Crystal & Case & Theory & Remark & Harmonic wavenumber [cm-1] \\
\hline
α-cristobalite SiO$_2$(101) surface with 4.9 single silanol groups per nm² & band of the Hf-Cl stretch of Cl bonded to Hf (mixed with the torsion of OH bonded to Si; one mode per cell) at the reacting site after the step O-HfCl3* + O → O-HfOCl2* + Cl (earlier: HfCl4 binds at O-H and loses Cl as HCl), 1.6 nm² supercell & PBEsol & such values missed their lab check in r2SCAN+rVV10; the product may have lower forms; less sure, as it couples to atoms that were held & 337 \\